Calculated properties

formula & symmetry & method & theoretical band gap [eV] \\
\hline
Pt3Se4 & R-3m & DFT-r2SCAN & 0.00 \\
Pd4CaSi3 & P2_1/m & DFT-r2SCAN & 0.00 \\
ordered Y2Te0.5S2.5 & C2/m & DFT-HSE06 & 1.11 \\
AlCa2PN4 & Pmmn & DFT-HSE06 & 2.58 \\